First-principles data

SiGe5O12 (Cm) by DFT (r2SCAN) => V/N 14.3 Å3/atom
Sn3Si3N8 (Imm2) by hybrid DFT (HSE06) => bulk modulus B0 245 GPa